purple plague in Fm3̄m, interstitial P diffusion, P replacing Au at rest, the Au atom kicked out, gas reference P2 at 1 bar, dilute, no compounds formed | RPBE + harmonic transition-state theory on rescaled r2SCAN geometries and vibrations (remark: not checked against measurements; the lowest interstitial has a host atom off its site, which may take a high barrier to reach; in the undisturbed crystal it would dissolve less, bind to vacancies more strongly and perhaps move faster; reaching this path from the most stable site may cost more) | log10 P (permeability in atoms/m/s, T = 100 °C) -9.1 | log10 P (permeability in atoms/m/s, T = 400 °C) 3.2 | log10 P (permeability in atoms/m/s, T = 800 °C) 8.9
Al(CH3)2Cp adsorbed on Al-terminated D023-ZrAl3(110) | detailed balance with unit sticking on rev-vdW-DF2 (remark: this method missed its lab check on binding energies; some starts fell apart, so it may be short-lived) | log₁₀ of the desorption rate coefficient in s⁻¹ at 200 °C 4.2 | log₁₀ of the desorption rate coefficient in s⁻¹ at 300 °C 6.7 | log₁₀ of the desorption rate coefficient in s⁻¹ at 400 °C 8.5
V_O–N complex near the a-HfO₂/a-SiO₂ interface, depth in a-HfO₂ = 2.0 Å, relative to interface 1 | HSE06 (remark: one site in one model; a metastable level; this method missed its lab check) | (+2/+1) charge transition level above the VBM of amorphous HfO₂ 1.52 eV | (+1/0) charge transition level above the VBM of amorphous HfO₂ 1.83 eV | (0/-1) charge transition level above the VBM of amorphous HfO₂ 1.18 eV
Ti2N in P42/mnm, I trapped at a vacancy of Ti | r2SCAN+rVV10 on rescaled r2SCAN geometries (remark: not checked against measurements; the lowest interstitial has a host atom off its site, which may take a high barrier to reach; in the undisturbed crystal it would dissolve less, bind to vacancies more strongly and perhaps move faster; the small cell strains the interstitial, raising its energy) | log₁₀(N_vac/N_host) for a trapped I fraction of 0.5 at T = 100 °C -75.4 | log₁₀(N_vac/N_host) for a trapped I fraction of 0.5 at T = 400 °C -42.0 | log₁₀(N_vac/N_host) for a trapped I fraction of 0.5 at T = 800 °C -26.5
H migration toward the surface in the Si/Ti-terminated C54-TiSi₂(131) slab, axes a < b < c, 1.4 H atoms/nm², from its most stable site up to 2.15 Å deep to that on the surface, no tunneling | r2SCAN+rVV10 + harmonic transition-state theory on rescaled rev-vdW-DF2 geometries and vibrations (remark: not checked against measurements) | common logarithm of the first-order rate constant (s⁻¹) at 200 °C 11.4 | common logarithm of the first-order rate constant (s⁻¹) at 300 °C 11.8 | common logarithm of the first-order rate constant (s⁻¹) at 400 °C 12.0
niobium nitride in P6̄m2, vacancy-assisted Rh migration, substituting for Nb, as a complex with a vacant Nb site | optB86b-vdW on r2SCAN geometries (remark: the same calculation in r2SCAN missed its lab check) | activation energy of diffusion at a fixed vacancy concentration 2.11 eV
first intermediate in the aqueous cleavage of the Si-Si bond of SiH2-Si on an edge of a ten-atom cage cut from silicon and capped with H, as on a (100) face (a cluster model of silicon) by HF2⁻ with NH4⁺, 3 further explicit waters, etchant at 1 mol/L, its parts already together, associative path; at this point: adduct | B3LYP-D4/C-PCM | Si–Si(leaving group) distance 2.503 Å | interatomic distance between Si and F in the new bond 1.865 Å | angle between the newly bound group and the leaving group at the reaction center 172 degrees
the aqueous cleavage of the Si-Ge bond of Si(GeH3)(OH)2-GeH3 (a cluster model of SiGe) by OH⁻, no further explicit waters, etchant at 1 mol/L, associative path | LC-ωPBE-D3(BJ)/SMD//B3LYP-D4 (remark: this method missed its lab check; with so few waters the barrier may be far off; ωB97M-V's barriers for Ge and SiGe are far above those from measured etch rates) | overall free-energy barrier ΔG‡ (25 °C, largest climb from the reactants or any earlier minimum) 57.9 kJ mol⁻¹ | base-10 logarithm of the per-bond Eyring rate in s⁻¹ at 25 °C and an etchant concentration of 1 mol L⁻¹ 2.6
gaseous AlEt2Cl, name: chlorodiethylaluminium | G0W0@ωB97X-D3(BJ)//ωB97X-D3(BJ) (remark: not checked against measurements) | IE of occupied level 8, numbered from the top with degenerate levels merged 14.7 eV | IE of occupied level 9, numbered from the top with degenerate levels merged 15.1 eV | IE of occupied level 10, numbered from the top with degenerate levels merged 15.2 eV | IE of occupied level 11, numbered from the top with degenerate levels merged 20.2 eV | IE of occupied level 12, numbered from the top with degenerate levels merged 23.9 eV | IE of occupied level 13, numbered from the top with degenerate levels merged 24.5 eV
(La,V)-codoped HfO₂ in the non-polar Pbcn phase, with La on 3.12% and V on 3.12% of cation sites, zero pressure, one Hf₃₀LaVO₆₄ SQS | LDA (remark: not checked against measurements) | relative energy with respect to the ferroelectric Pca2_1 phase 93.6 meV per formula unit
fluorinated wurtzite ZnO(0001), with 5.6 bridging F per nm², recoil ejection of O from the surface, outward normal impulse on the oxygen atom, bound to the surface via 4 zinc neighbors and recessed 1.69 Å from the highest atom, recoil energy 8.959 eV, one trajectory in a 1.08 nm² cell at 0 K | r2SCAN molecular dynamics | height gained by the oxygen atom after 58.63 fs 3.54 Å | height gained by the oxygen atom after 76.62 fs 4.06 Å
tantalum disilicide in P6₂22, vacancy-assisted Be migration, substituting for Si, as a complex with a vacant Si site | r2SCAN | Bader charge on Be in the most stable configuration 1.13 e | magnetic moment of the beryllium atom in the minimum-energy configuration 0 μ_B | ΔV_rel (ground state) -3.2 Å³ | shortest Be-Si distance in the lowest-energy state 2.45 Å | shortest Be-Ta distance in the lowest-energy state 2.61 Å
Sb on Si's site near the interface of pseudomorphic Si0.75Ge0.25 on Si(001), 2.0 Å from interface 1 into the Si, bonded to 4 Si atoms | HSE06 (remark: one site in one model) | total spin moment in charge state +1 0.00 μ_B | Sb–Si bond length, the shortest bond of the Sb atom, in charge state +1 2.555 Å | IAO partial charge on Sb (charge state +1) 0.30 e
GaN(101̄0) with every top-layer Ga capped by one F and every top-layer N capped by one H, recoil ejection of H from the surface, outward normal impulse on the hydrogen atom, bound to 1 surface nitrogen atom and recessed 0.65 Å from the highest atom, 0.99 nm² simulation cell at 0 K | r2SCAN (remark: not checked against measurements) | energy cost of removing a neutral hydrogen atom with all atomic positions fixed 5.14 eV
gaseous RhCp(NH3), name: ammine(cyclopentadienyl)rhodium | binary-encounter-Bethe (BEB) theory on G0W0 levels//ωB97X-D3(BJ) (remark: not checked against measurements) | ⟨σ_ion v⟩ for Maxwellian electrons at kT_e = 2 eV 3.3e-15 m³/s | ⟨σ_ion v⟩ for Maxwellian electrons at kT_e = 3 eV 1.5e-14 m³/s | ⟨σ_ion v⟩ for Maxwellian electrons at kT_e = 5 eV 6.1e-14 m³/s | ⟨σ_ion v⟩ for Maxwellian electrons at kT_e = 10 eV 2.3e-13 m³/s
the reaction Si2H6* → SiH3SiH2* + H* on Ru/Si-terminated CsCl-type RuSi(110) precovered with 2.1 tmm per nm², 0.97 nm² cell, tmm: trimethylenemethane | harmonic transition-state theory on rev-vdW-DF2 (remark: this method missed its lab check on clean surfaces' barriers) | log10 of the reactive sticking probability at 300 °C, assuming no blocking by the layer 0.0
third transition state in the aqueous cleavage of the Si-Si bond of Si(SiH3)F2-SiH3 (a cluster model of silicon) by F⁻, 2 further explicit waters, etchant at 1 mol/L, associative path; at this point: 2 H transfers | ωB97M-V/SMD//B3LYP-D4 | intrinsic atomic orbital (IAO) charge on the Si center 1.65 e | q_IAO(leaving Si) -0.19 e
gaseous MnC8H28N2Si4 in the saturated vapor over solid Mn2(C4H14NSi2)4 (C4H14NSi2 has SMILES C[SiH](C)[N-][SiH](C)C), molecular crystal in the P1̄ structure, primitive cell of 1 formula unit | PBE0-D4//rev-vdW-DF2 (remark: the same calculation in rev-vdW-DF2 missed its lab check on differences between like compounds; melting and decomposition are ignored; this method overstates metal-organics' vapor pressures, on average over tenfold; the crystal's bond lengths may be wrong, to judge by measurements; a very soft mode may overstate the entropy and pressure) | yi at T_sat(1 Torr) 0.0052
wet-etch step in which aqueous HF₂⁻ and NH₄⁺ together break the Si-N bond of the SiCN model Si(CH₂SiH₃)(OH)₂-NHSiH₃, microsolvated by 3 additional H2O, c(preassociated etchant) = 1 mol/L, associative path | r2SCAN-D4/SMD//B3LYP-D4 (remark: this method missed its lab check) | free energy of the pre-reaction complex with respect to the isolated reactants at 25 °C 7.8 kJ mol⁻¹ | Gibbs free energy of the first transition state (Si-F bond formation) relative to the separated reactants at 25 °C 51.7 kJ mol⁻¹ | ΔG of the adduct intermediate with respect to the separate reactants at 25 °C 4.8 kJ mol⁻¹ | G_rel(TS2) at 25 °C (Si–N bond rupture, isolated reactants = 0) 5.8 kJ mol⁻¹ | product-complex free energy at 25 °C, referenced to the free reactants -33.0 kJ mol⁻¹
hydrolytic cleavage of the germanium–silicon bond of the SiGe model compound GeH₂(SiH₃)-SiH₃ by H2O in an aqueous medium, direct reaction in pure water with no adduct, 2 more waters included explicitly, alternative to the lowest route found | PBE0-D3(BJ)/SMD//B3LYP-D4 (remark: this method missed its lab check; ωB97M-V's barriers for Ge and SiGe are far above those from measured etch rates) | overall free-energy barrier ΔG‡ (25 °C, largest climb from the reactants or any earlier minimum) 207.5 kJ mol⁻¹
AlSb (space group F-43m) doped with 5.4×10²⁰ cm⁻³ Ge occupying 3.12% of the Sb sublattice, periodically arranged neutral impurities, cell dimensions from r2SCAN+rVV10 for the undoped crystal, no spin-orbit interaction | HSE06 on r2SCAN geometries (remark: this method missed its lab check) | Drude effective mass for an equal density of holes in the rigid bands of the undoped host 0.413 mₑ | bare plasma energy for the same number of holes in the rigid bands of the undoped host 1.34 eV
O-vacancy–H complex near the interface of non-crystalline Al₂O₃ on SnO(001), depth in a-Al₂O₃ = 1.1 Å, relative to interface 1 | HSE06+D3(BJ) (remark: one site in one model; one charge is only metastable; this method missed its lab check) | Et − Ev (0/-1), SnO 0.49 eV
TiI4 adsorbed on Al-terminated γ-TiAl(110) precovered with 6.6 I per nm², 1.37 nm² cell | RPBE//rev-vdW-DF2 (remark: the same calculation in rev-vdW-DF2 missed its lab check on clean surfaces; the surface itself rearranges; may include the slab's own magnetism; may include a further rebuilding of the surface; it binds differently on the clean surface) | ΔE_ads relative to the clean surface (positive = weaker adsorption) 0.43 eV
H-saturated Si(100)-2×1 (two H per dimer, one on each Si), reaction Si-H* + Si(NMe2)4 → Si-Si(NMe2)3* + HNMe2 (ligand exchange on a hydrogen-ended surface), computational cell spanning 1.18 nm^2 | HSE06-D3(BJ)//r2SCAN+rVV10 (remark: not checked against measurements) | adsorption energy prior to reaction (negative values indicate binding) -0.69 eV | reaction energy from separated reactants to separated products -0.16 eV | reaction energy from isolated reactants to adsorbed products (before desorption) -0.56 eV | ΔE_des (gaseous product) 0.39 eV